| Crystal | Space group | Method | Energy of mixing from P and As in the Cmce structure [meV/atom] |
|---|---|---|---|
| triclinic As3P | P-1, No. 2 | vdW-DF2 | 22.50 |